Task: estimate the DFT (PBEsol) result for MgCu2ZnGa2 in P-3m1, no. 164.
Answer: ρ × λ parallel to the c axis 8.644 10⁻¹⁶ Ω m²

Task: estimate the DFT (PBEsol) result for Cd2AgZn in P4mm, no. 99 (in the Au2AgZn lattice).
Answer: ρ × λ parallel to the c axis 10.46 10⁻¹⁶ Ω m²

Task: estimate the DFT (PBEsol) result for Hf2CS in R3m, no. 160.
Answer: ρ × λ parallel to the c axis 127.0 10⁻¹⁶ Ω m², polycrystalline Poisson's ratio ν (Hill average) 0.208, longitudinal wave velocity of the polycrystalline aggregate 5.699 km s⁻¹, v_t (polycrystal) 3.459 km s⁻¹ and Debye temperature from elastic constants 467.1 K

Task: estimate the DFT (r2SCAN) result for Mg4CuAl in I422, no. 97.
Answer: ρ × λ parallel to the c axis 12.68 10⁻¹⁶ Ω m²

Task: estimate the DFT (r2SCAN) result for Zn2YSnN in P4/mmm, no. 123.
Answer: ρ × λ parallel to the c axis 74.33 10⁻¹⁶ Ω m²

Task: estimate the DFT (r2SCAN) result for TaNb2Au3 in P4/mmm.
Answer: ρ × λ parallel to the c axis 15.15 10⁻¹⁶ Ω m²

Task: estimate the AM05 result for hcp Sn.
Answer: ρ × λ parallel to the c axis 6.478 10⁻¹⁶ Ω m²

Q: What does DFT (r2SCAN) give for CaIr2SiP in I4mm?
A: The ρ × λ parallel to the c axis is 16.79 10⁻¹⁶ Ω m².

Task: estimate the DFT (PBEsol) result for CaPt2BP in I4mm, no. 107 (in the CaCo2BP lattice).
Answer: ρ × λ parallel to the c axis 7.969 10⁻¹⁶ Ω m²

Q: What does DFT (r2SCAN) give for CdLaCuGa2 in I-4m2, no. 119?
A: The ρ × λ parallel to the c axis is 11.15 10⁻¹⁶ Ω m².

Q: What does DFT (r2SCAN) give for PtCd5 in P-62m, no. 189 (in the PtAg5 lattice)?
A: The ρ × λ parallel to the c axis is 9.660 10⁻¹⁶ Ω m².

Q: What does DFT (r2SCAN) give for YRuIrGa2 in I-4m2, no. 119?
A: The ρ × λ parallel to the c axis is 61.79 10⁻¹⁶ Ω m².

Q: What does DFT (PBEsol) give for SrZn3Si in I4mm, no. 107?
A: The ρ × λ parallel to the c axis is 13.27 10⁻¹⁶ Ω m², the polycrystalline Poisson's ratio ν (Hill average) is 0.239, the longitudinal wave velocity of the polycrystalline aggregate is 4.773 km s⁻¹, the v_t (polycrystal) is 2.794 km s⁻¹ and the Debye temperature from elastic constants is 347.3 K.

Q: What does DFT (PBEsol) give for D1a WNi4?
A: The ρ × λ parallel to the c axis is 8.765 10⁻¹⁶ Ω m².

Task: estimate the DFT (PBEsol) result for HfNbO4 in I-4m2, no. 119 (12 GPa).
Answer: ρ × λ parallel to the c axis 21.24 10⁻¹⁶ Ω m²

Q: What does DFT (r2SCAN) give for TiCo2P2 in P-3m1, no. 164?
A: The ρ × λ parallel to the c axis is 11.29 10⁻¹⁶ Ω m².

Q: What does DFT (PBEsol) give for RhAu2Zn3 in P4/mmm, no. 123?
A: The ρ × λ parallel to the c axis is 12.54 10⁻¹⁶ Ω m².

Task: estimate the DFT (r2SCAN) result for LaYSn2 in P4/mmm, no. 123.
Answer: ρ × λ parallel to the c axis 13.97 10⁻¹⁶ Ω m²

Task: estimate the DFT (PBEsol) result for Pd3GeSi2 in P4/mmm, no. 123.
Answer: ρ × λ parallel to the c axis 12.10 10⁻¹⁶ Ω m²

Task: estimate the DFT (r2SCAN) result for In2AgSn2 in P3m1.
Answer: ρ × λ parallel to the c axis 8.617 10⁻¹⁶ Ω m²

Task: estimate the DFT (PBEsol) result for Y3InN in Pm-3m, no. 221 (under biaxial strain of +1.5% in the (001) plane).
Answer: ρ × λ parallel to the c axis 24.00 10⁻¹⁶ Ω m², strain-induced change in total energy 6.316 meV per atom and half-trace of the in-plane stress tensor (compression negative) 3.005 GPa

Task: estimate the DFT (r2SCAN) result for LiIr in P-6m2, no. 187.
Answer: ρ × λ parallel to the c axis 958.1 10⁻¹⁶ Ω m²

Q: What does DFT (PBEsol) give for Mo3Rh2Pt in P4/mmm, no. 123?
A: The ρ × λ parallel to the c axis is 14.03 10⁻¹⁶ Ω m², the polycrystalline Poisson's ratio ν (Hill average) is 0.268, the longitudinal wave velocity of the polycrystalline aggregate is 6.282 km s⁻¹, the v_t (polycrystal) is 3.537 km s⁻¹ and the Debye temperature from elastic constants is 480.9 K.

Q: What does DFT (PBEsol) give for Cu3Sn in I4/mmm (remark: doubtful: two programs disagree under PBEsol)?
A: The ρ × λ parallel to the c axis is 9.593 10⁻¹⁶ Ω m².

Task: estimate the DFT (r2SCAN) result for ZrTi2TaGe2 in P4mm, no. 99.
Answer: ρ × λ parallel to the c axis 24.47 10⁻¹⁶ Ω m²

Q: What does DFT (r2SCAN) give for Nb5Zn in P-62m (on the lattice of Zr5Zn)?
A: The ρ × λ parallel to the c axis is 10.92 10⁻¹⁶ Ω m².

Task: estimate the DFT (r2SCAN) result for Sc2Pt3Al in R-3m, no. 166.
Answer: ρ × λ parallel to the c axis 7.041 10⁻¹⁶ Ω m²

Task: estimate the DFT (PBEsol) result for NbSiC in P4/nmm, no. 129.
Answer: ρ × λ parallel to the c axis 4.062 10⁻¹⁶ Ω m²

Task: estimate the DFT (r2SCAN) result for Pd3CuZn2 in P4/mmm, no. 123.
Answer: ρ × λ parallel to the c axis 15.71 10⁻¹⁶ Ω m²

Task: estimate the DFT (PBEsol) result for Mg2Pd3Ga in P-3m1, no. 164.
Answer: ρ × λ parallel to the c axis 9.250 10⁻¹⁶ Ω m²

Task: estimate the DFT (r2SCAN) result for Sr2RhGaN in P4/mmm, no. 123.
Answer: ρ × λ parallel to the c axis 8.532 10⁻¹⁶ Ω m²

Q: What does DFT (r2SCAN) give for Pt3Si2 in P-3m1, no. 164?
A: The ρ × λ parallel to the c axis is 11.96 10⁻¹⁶ Ω m².